DFT-LDA predicts that a (010)-oriented surface of YGe₂NbO₆ (Amm2) (t_film = 9.3 Å) has a calculated smallest direct gap of 2.922 eV.
DFT (r2SCAN) gives a (112̄0)-oriented surface of CuSrSb (P6₃/mmc) (t_film = 6.7 Å) a calculated smallest direct gap of 0.624 eV.
r²SCAN+rVV10 gives a 2D sheet of RhPCl₂ (P3m1) (3 ML) a calculated smallest direct gap of 0.879 eV.
HSE12 gives a (101̄1)-oriented surface of Ag₂CaLi₂P₂ (R3̄m) (t_film = 3.6 Å) a calculated smallest direct gap of 0.741 eV.
N12-SX predicts that a (101̄0)-oriented surface of Al₂Ga₃InN₆ (P31m) (t_film = 14.5 Å) has a calculated smallest direct gap of 3.342 eV.
DFT (PBEsol) predicts that a (100)-oriented surface of AlIn₄As₂Sb₃ (Imm2) (t_film = 4.4 Å) has a calculated smallest direct gap of 0.903 eV.
hybrid DFT (HSE06) predicts that a (112̄0)-oriented surface of AlGa₂InP₄ (P3m1) (t_film = 7.8 Å) has a calculated smallest direct gap of 2.627 eV.
HSE12s gives a (112̄0)-oriented surface of TiBaH₄ (R3̄m) (t_film = 5.2 Å) (remark: doubtful) a calculated smallest direct gap of 0.250 eV.
DFT-LDA predicts that a (112̄0)-oriented surface of K₂CsAt₃ (P3̄m1) (t_film = 10.4 Å) has a calculated smallest direct gap of 2.663 eV.
DFT (PBEsol) predicts that ZnCaPH (R3̄m) has a calculated smallest direct gap of 1.901 eV.
hybrid DFT (HSE06) gives a (101)-oriented surface of germanium (P4₂/mnm) (hydrogen-terminated film, 9.7 Å thick) a calculated smallest direct gap of 2.308 eV and a surface energy relative to the bulk and H2 molecules of 0.229 J/m².
DFT-LDA predicts that CdC₄N₂H₄Cl₂ (C2/m) has a calculated smallest direct gap of 2.575 eV.